DFT results

At the HSE06 level, Cu3In2O6 (C2/m) shows a formation energy of -1.04 eV per atom.

At the r2SCAN+U level, Pr3CoO6 (Cmc21) (remark: 4f levels left out) shows a calculated minimum direct band gap of 2.00 eV.